Calculated properties

ZrRh2Te3 (space group #11) by r²SCAN+rVV10 -> bulk layer spacing d 6.44 Å, d_min (interlayer, atom to atom) 3.53 Å
CaCeBr6 (space group C2/m) by r²SCAN+rVV10 -> bulk layer spacing d 5.81 Å, d_min (interlayer, atom to atom) 3.89 Å